Simulation summary

| crystal | case | theory | remark | length of the hop over the barrier [Å] | largest net move of an atom of the glass in the hop over the barrier [Å] | barrier of that single hop from its shallower side (at coarser settings) [eV] | barrier of that single hop from its deeper side (at coarser settings) [eV] |
|---|---|---|---|---|---|---|---|
| densified vitreous SiO₂ | one Xe atom, diffusion bottleneck of a single cell, in an Si8O8 ring, centered 1.69 Å from the closest atom of the guest-free glass, closest contact d(Xe–O) = 2.70 Å | r2SCAN+rVV10 | the glass is a bond-switching model | 6.5 | 1.0 | 1.52 | 3.96 |